Calculated properties

Sn_4 cluster on β-Si3N4(10-10) with 4.5 NH2 and 4.5 NH groups per nm², adsorbed without reacting with the surface by r2SCAN+rVV10 (remark: this method missed its lab check; may include a change of the surface itself; the flat form isn't level) → energy of the heaped or upright form less the flat-lying form -0.12 eV
the aqueous cleavage of the Si-Ge bond of Si(OH)2F-GeH3 (a cluster model of SiGe) by F⁻, 3 further explicit waters, etchant at 1 mol/L, associative path by B3LYP-D4/C-PCM (remark: this method missed its lab check; ωB97M-V's barriers for Ge and SiGe are far above those from measured etch rates) → Gibbs energy rise at 25 °C (between the two points that set ωB97M-V's barrier) 54.3 kJ/mol
second transition state in the aqueous cleavage of the Si-O bond of Si(OH)3-OH by OH⁻, no further explicit waters, etchant at 1 mol/L, associative path; at this point: Si-O breaks by B3LYP-D4/C-PCM → Si-O distance (bond to the leaving group) 2.399 Å, magnitude of the imaginary frequency 196 cm-1
hydroxylated α-cristobalite SiO2(101) (single silanols, 4.9 OH/nm²), gain peak (mostly the O-H stretch of hydrogen-bonded OH bonded to Hf) in the infrared difference spectrum (after less before, reacting groups only, field normal to the surface, 20 cm-1 line width) of the step O-Hf(C5H5)2Cl* + H2O → O-Hf(C5H5)2(OH)* + HCl (earlier: HfCp2Cl2 binds at O-H and loses Cl as HCl), 1.6 nm² surface cell by r2SCAN+rVV10 (remark: such values missed their lab check in r2SCAN+rVV10; the product may have lower forms) → harmonic wavenumber 3704 cm-1
monoclinic HfO2(-111) chlorinated to 2.3 terminal and 6.9 bridging Cl per nm², F atom (bonded to 2 Hf of the surface) of reacted HF (split into F (on Hf) and H (on Cl)), areal coverage of 0.76 per square nanometer by PBEsol ΔSCF on r2SCAN+rVV10 geometries (remark: its lab check passed, but had no case like this; other products may be lower) → core-level F 1s binding energy (from the vacuum level of the adsorbate-free surface, calibrated to one measured line) 691.12 eV
wurtzite zinc oxide, Cu_Zn-H_i complex, N↑ − N↓ equivalent to 1 μB at q = +1 and 0 μB at q = 0 by DD-r2SCAN (remark: such barriers missed their lab check, and real ones can be far lower) → classical capture barrier from the configuration-coordinate curves (electron capture at charge +1) 0.01 eV, Marcus capture barrier (electron capture at charge +1) 0.00 eV, classical capture barrier from the configuration-coordinate curves (hole capture at charge 0) 0.42 eV, Marcus capture barrier (hole capture at charge 0) 0.45 eV
cubic ordered Mg0.125Zn0.875Se (F-43m, no. 216), C_i, chemically ordered alloy by HSE06 hybrid DFT → distance from the C atom to its nearest neighbour, Se (charge +3) 1.89 Å, distance from the C atom to its nearest neighbour, Se (charge +2) 1.85 Å, distance from the C atom to its nearest neighbour, Se (charge +1) 1.74 Å, distance from the C atom to its nearest neighbour, Se (charge 0) 1.81 Å, distance from the C atom to its nearest neighbour, Se (charge -1) 1.89 Å, distance from the C atom to its nearest neighbour, Zn (charge -2) 1.95 Å
TiSi2 (Cmcm), cleavage on the (010) plane, C49 structure, axes a < c < b, cut between atomic planes 1.57 Å apart, with Si outermost on both sides by r2SCAN meta-GGA → traction (at a rigid opening of 0.15 Å) 15.2 GPa, traction (at a rigid opening of 0.3 Å) 24.1 GPa, traction (at a rigid opening of 0.45 Å) 28.2 GPa, traction (at a rigid opening of 0.55 Å) 28.8 GPa, traction (at a rigid opening of 0.6 Å) 28.7 GPa, traction (at a rigid opening of 0.8 Å) 26.1 GPa
initially clean W(110) surface with H at a coverage of 10.6 × 10¹⁴ cm⁻², recoil ejection of H from the surface, H knocked outward at 0° to the surface normal, no atom higher, 3 H-W bonds to the substrate, 0.85 nm² supercell at 0 K by r2SCAN meta-GGA → mean length of its H-W bonds to the surface (before the kick) 2.00 Å, Bader charge of the kicked H (before the kick) -0.42 e, mean Bader charge of the W bonded to it (before the kick) 0.28 e
the gas-phase reaction Hf(CH3)2Cp2 + SiCl(OSiH3)3 → Hf(CH3)2CpCl + Si(OSiH3)3(cyclo[CHCHCHCHCH]), second reactant: a molecular model of a chloride; surface modeled: silica by PBE0-D3(BJ)//ωB97X-D3(BJ) (remark: not checked against measurements) → reaction enthalpy at 298 K 48.6 kJ/mol
bare cubic TaN(100), distorted, F atom (bonded to C; one of 2 alike) of intact adsorbed CHF3, coverage 0.65 per nm² by r2SCAN on r2SCAN+rVV10 geometries (remark: the thin slab distorts; the surface is metastable, as it has a lower form) → Bader charge of F (ground state) -0.66 e
gas-phase ligand exchange between RuHF4 and SiH4 to form RuH2F3 and SiH3F by PBE0-D3(BJ)//ωB97X-D3(BJ) (remark: not checked against measurements; spin-contaminated) → activation enthalpy at 298 K (from separated reactants, doublet path) 97.2 kJ/mol